First-principles data

B diffusion along the Σ7 (321)[-111] symmetric tilt grain boundary in fcc Ir
functional: r²SCAN
remark: this method missed its lab check
energy of the segregated solute minus that at its most stable site in bulk Ir: -1.63 eV